First-principles data

orthorhombic magnesium ditelluride (MgTe₂) (Pnnm) / HSE06 hybrid DFT / computed minimum direct band gap: 1.46 eV
K3V5O14 (P-1) / r2SCAN meta-GGA / computed minimum direct band gap: 2.65 eV
V5WSi2 (Pmn21) / r2SCAN meta-GGA / ΔHf: -0.5 eV atom⁻¹
weberite-type Y₃TaO₇ (C222₁), (011) surface plane / r2SCAN meta-GGA / E_surf: 0.9 J/m^2
orthorhombic MgZnSb₄ (F222) / HSE06 hybrid DFT / computed minimum direct band gap: 1.15 eV
rhombohedral BaTi₂SnO₆ (R3m) / r2SCANh / static εr: 113
monoclinic silver orthovanadate / r2SCAN+U / density ρ: 6.29 g/cm3 / ΔE vs. competing phases: -47 meV per atom
tetragonal NiPtS₂ (I4₁22), (116) surface plane, non-spin-polarized / r2SCAN meta-GGA / workfunction: 5.3 eV
orthorhombic GdMnNi₂Cu₂ (Imm2), (211) surface plane / r2SCAN meta-GGA / E_surf: 1.6 J/m^2
2H-molybdenum disulfide (P6₃/mmc) / r2SCAN+D4 / G-modulus: 38 GPa / Young's modulus E: 92 GPa; vs measured: Young's modulus 330 GPa (suspended thin sheets, average)
trigonal Pt₂CuAl₆ (P3̄m1) / r2SCAN, for the best-conducting or the mean polarisation (remark: above a zero of ε1 at 2.75 eV that is too damped to count) / Epl of the lowest plasmon mode (best-conducting or average polarization): 17.00 eV
tetragonal Cu₆Pd₃Te₅ (I4/mmm) / vdW-DF-cx / total magnetic moment per atom: 0.0 μB/atom
orthorhombic KSe₂ (Cmc2₁) / r2SCAN+rVV10 / bulk modulus B: 15 GPa
orthorhombic Bi₃SbAs₂ (Cmc2₁) / r2SCAN meta-GGA / ΔHf: 0.0 eV atom⁻¹
orthorhombic calcium silicon nitride (CaSiN₂) (Pna2₁) / r2SCAN meta-GGA / maximum thickness-mode coupling k_t² for longitudinal bulk acoustic waves: 2.7 % / d33,max: 7.1 pC/N / maximum longitudinal piezoelectric stress coefficient: 0.92 C/m² / maximum effective transverse piezoelectric coefficient e31,f: 1.31 C/m² / maximum longitudinal piezoelectric voltage coefficient: 56.7 mV m/N / highest thin-film figure of merit for energy harvesting (e31,f²/ε): 14.9 GPa
orthorhombic Ti₁₆O₃₁ (Amm2) / r2SCAN+U / density ρ: 4.13 g/cm3 / ΔE vs. competing phases: 47 meV per atom